First-principles data

crystal, space group, theory, result
NdMnReO6, P21, r2SCAN+U, density 6.68 g/cm³; energy above competing phases -14 meV/atom
B2Ba2H4O7, C2, r2SCAN+rVV10, density 4.52 g/cm³; energy above competing phases 97 meV/atom; cohesive energy 5.27 eV/atom
CrGaO5Sr2, Ima2, r2SCAN+U, density 5.25 g/cm³; energy above competing phases -5 meV/atom
UTa4C2N3, R-3m, DFT (r2SCAN), density 14.82 g/cm³; energy above competing phases 129 meV/atom; cohesive energy 7.71 eV/atom; states at Fermi level 0.39 per eV per atom